{"formula": "Se vacancy with added 2 F near the interface of amorphous Al2O3 on monolayer WSe2", "case": "1.6 Å into the monolayer WSe2 from interface 1", "xc": "r2SCAN+rVV10", "remark": "one site in one model; the passivant doesn't stay bonded at the defect; not checked against measurements", "binding energy (positive if bound) relative to 2 separate atoms of interstitial F 0.1 Å into the amorphous Al2O3 (Fermi level at the CBM of monolayer WSe2) [eV]": -0.58}